Computed values

ordered Ga$_{0.75}$Al$_{0.25}$N [P$\bar{4}$3m] (under biaxial strain of +0.8% in the (001) plane) was studied in PBEsol, where its wavenumber of the lowest-lying optical phonon at the Brillouin zone centre (negative if imaginary) equals 188.7 cm-1, its directionally averaged lattice thermal conductivity κ$_{L}$ at room temperature equals 113.9 W/(m K), its 300 K lattice thermal conductivity (LTC) transverse to the c axis equals 114.5 W/(m K), its c-axis phonon thermal conductivity κ$_{ph}$ at room temperature equals 112.6 W/(m K) and its average κ$_{L}$ at room temperature (isotopically pure) equals 125.2 W/(m K).

Within r2SCAN, ZrNbAs [I4/mmm] (under biaxial strain of +1.6% in the (001) plane) is found to have an out-of-plane strain normal to (001) of -0.943 %.

Within optB86b-vdW, Pd$_{3}$MoSe$_{5}$ [R3] is found to have a density of electronic states g(E) within roughly 0.2 eV on either side of the Fermi level of 0.528 states/eV per atom.

Sr$_{2}$ZnPbS$_{4}$ [P2/m] was studied in mBEEF, where its calculated smallest direct gap equals 2.707 eV.

Within SevenNet-0 (machine-learned potential), ordered Zr$_{0.5}$Ti$_{0.5}$N [C2/m] is found to have a cell volume per atom of 11 Å³ per atom.

GaNbO$_{4}$ [I$\bar{4}$] was studied in PET-OMAD-S (machine-learned potential), where its wavenumber of the lowest-lying optical phonon at the Brillouin zone centre (negative if imaginary) equals 16.83 cm-1.

Within HSE06, CsLi2Au3Br6 [C2/m] is found to have a calculated smallest direct gap of 3.845 eV.

Within PBEsol, Cs2HfBr2I4 [C2/m] (on the lattice of Tl2HfBr2I4) (remark: without LO-TO splitting) is found to have a highest phonon wavenumber at q = 0 (without LO–TO splitting) of 209 cm-1.

CsRbPdH$_{4}$ [Pmmm] was studied in N12, where its VRH shear modulus G equals 7.66 GPa, its E$_{VRH}$ equals 19.08 GPa, its Poisson's ratio (Hill) equals 0.246, its longitudinal sound velocity v$_{l}$ (polycrystalline) equals 2.569 km/s and its shear sound speed (polycrystalline) equals 1.491 km/s.

Within Hartree-Fock, BSe [R$\bar{3}$m] ((0001) in-plane biaxial strain of +2%, no out-of-plane cell relaxation) (remark: doubtful: the step to a band edge, which was taken from another method's bands, may not hold here) is found to have a calculated E$_{gap}$ of 9.0 eV.

Within PBEsol, Lu$_{2}$NS [R3m] is found to have an intrinsic resistivity at 300 K of 30 μΩ cm.

Within HISS, MgCd$_{2}$S$_{2}$Te [P3m1] is found to have a calculated smallest direct gap of 1.340 eV.

Within HSE06, YPtAl [P-62m] is found to have a VRH shear modulus G of 40.03 GPa, an E$_{VRH}$ of 107.7 GPa, an elastic tensor component C$_{11}$ of 152.7 GPa, an elastic tensor component C$_{12}$ of 89.90 GPa, an elastic tensor component C$_{13}$ of 96.27 GPa and an elastic tensor component C$_{33}$ of 177.9 GPa.

PtZnSi$_{4}$N$_{4}$ [P4$_{2}$/mcm] was studied in optB86b-vdW, where its electron effective mass equals 1.54 m_0.

In$_{4}$Co [I4/mmm] was studied in r2SCAN, where its formation energy from the elements equals 0.1 eV per atom.

Within PBEsol, BaPdAlGa [R3m] is found to have a density of electronic states g(E) within roughly 0.2 eV on either side of the Fermi level of 0.755 states/eV per atom and an average Fermi velocity of 3.767 10⁵ m/s.